Na₃Li (R3̄m, #166); DFT-r2SCAN; magnetization M: 0.00 Bohr magnetons per atom
Sc₃Zr₃N₂S₄ (P6̄m2, #187); DFT-r2SCAN; ΔH_f: -1.97 eV atom⁻¹
Ca6FeN5 (P63/mcm); DFT-r2SCAN (remark: the magnetic order is undecided); magnetization M: 0.00 Bohr magnetons per atom
AcBiFe₂O₆ (Imm2, #44); r²SCAN+U; magnetization M: 0.00 Bohr magnetons per atom
KYSiSe₄ (C2/m, #12); r²SCAN+rVV10; ΔH_f: -1.36 eV atom⁻¹
Ca₂VO₄ (P1̄, #2); r²SCAN+U; calculated bandgap energy: 0.93 eV
AlCrSbO₆ (P4₂nm, #102), u: 5.6, double counting: following, kelvin: 600; PBEsol+DMFT at 600 K with U = 5.6 eV; minimum of the magnetic-ion character at the VBM and at the CBM (DMFT, 0 if gapless or if the gap is set by a wide band): 0.0 %
AgMnO₂ (C2/m, #12); DFT-r2SCAN; crystallographic density D_x: 6.48 g/cm³; energy above the convex hull of competing phases: 81 meV/atom; cohesive energy: 4.37 eV atom⁻¹
KNaCaSn (F4̄3m, #216); DFT-HSE06; calculated minimum vertical gap between the valence and conduction bands: 1.48 eV
CsNbN₂ (Fd3̄m, #227); DFT-PBE; crystallographic density D_x: 4.71 g/cm³; cohesive energy: 5.37 eV atom⁻¹
Ag₂BeF₄ (P4̄2m, #111); DFT-HSE06; calculated bandgap energy: 3.36 eV
H₇P₃O₅Cl₂ (P1, #1); r²SCAN+D3; magnetization M: 0.00 Bohr magnetons per atom
BaWO4 (I41/amd); DFT-r2SCAN; modulus of rigidity (G): 13.7 GPa; E: 38 GPa
KNaHf2O5 (Cmcm); r²SCANh; ΔH_f: -3.14 eV atom⁻¹
Li4CoO3(O2) (C2/m); r²SCAN+U; magnetization M: 0.00 Bohr magnetons per atom
Mg₂In₅Ga (P4/mmm, #123); DFT-PBE; modulus of rigidity (G): 7 GPa; E: 20 GPa
monoclinic LuOF; DFT-HSE06; calculated minimum vertical gap between the valence and conduction bands: 6.60 eV
SiH3F (Cmc21); optB86b-vdW; calculated minimum vertical gap between the valence and conduction bands: 5.91 eV
La2Ni3As4 (C222); DFT-r2SCAN; ΔH_f: -0.97 eV atom⁻¹
spinel Na₂WO₄; DFT-HSE06; calculated minimum vertical gap between the valence and conduction bands: 6.71 eV; calculated fundamental gap including spin–orbit effects: 6.70 eV; crystallographic density D_x: 5.10 g/cm³; energy above the convex hull of competing phases: -80 meV/atom
Rb₂Fe₂O₃Se (R32, #155); DFT-r2SCAN; atomic volume: 21.3 Å^3/atom
VNiGe (Pnma, #62); DFT-PBE; atomic volume: 13.1 Å^3/atom
CaHAsO4·2H2O (Cc); r²SCAN+rVV10; magnetization M: 0.00 Bohr magnetons per atom
AgIrF₈ (P4/nmm, #129); DFT-PBE; ΔH_f: -1.38 eV atom⁻¹